DFT results

Formula	Symmetry	Case	Theory	Result
monoclinic PtS4Zr	P2/m, no. 10	-	PBE+D3(BJ)	electron effective mass 0.42 m_e
InBN2	P3m1	on the lattice of GaBN2	PBEsol	lowest optical phonon at the zone centre (negative if imaginary) 149.0 cm⁻¹